{"compound": "Ba2AgAu4Sb3", "space_group": "P-4m2", "system": "+2.25% uniaxial strain along [110]", "method": "rSCAN", "N(E) within ~0.2 eV of E_F [states/eV per atom]": 0.269}
{"compound": "Ta4Co3Ir3Al6", "space_group": "C2", "method": "MS-B86bl", "N(E) within ~0.4 eV of E_F [states/eV per atom]": 0.627, "electron spin polarization in an energy window around E_F [%]": -9.72, "largest local spin magnetic moment μ_spin [Bohr magnetons]": 1.521}
{"compound": "BiCsTe2", "space_group": "R3m", "method": "GW (G0W0@r²SCAN)", "theoretical electronic band gap [eV]": 1.75}
{"compound": "RuTa4", "space_group": "I4/m", "method": "HISS+SOC", "theoretical electronic band gap [eV]": 0.00}
{"compound": "Pd3Y2Zn", "space_group": "P4/mmm", "system": "+2% biaxial strain in (001), no Poisson relaxation", "method": "SG4", "remark": "doubtful: the k-mesh, or the interpolation on it, may be too coarse", "N(E) within ~0.2 eV of E_F [states/eV per atom]": 0.509, "strain energy [meV/atom]": 10.12, "mean biaxial stress (tension positive) [GPa]": 4.420}
{"compound": "PSbTe3", "space_group": "C2/m", "method": "HSE06+D3(BJ)", "remark": "doubtful", "theoretical direct band gap [eV]": 0.393}
{"compound": "CoIn3Pt2", "space_group": "P-3m1", "method": "PBEsol+DMFT", "largest screened d-shell local moment in the paramagnetic phase [Bohr magnetons]": 1.093, "max. instantaneous d moment [Bohr magnetons]": 1.597, "quasiparticle mass enhancement": 2.890}
{"compound": "Cd2Co2La4Zn", "space_group": "Pm", "method": "r²SCAN", "volume per atom [Å³/atom]": 24.8}